DFT results

- PbB₂SnO₆ in R-3, rhombohedral: PBEsol (remark: doubtful: two programs disagree under PBEsol) harmonic mean of the directional hole effective masses 1.837 m₀
- strontium superoxide in P2/m, monoclinic: PBEsol bulk modulus K 42 GPa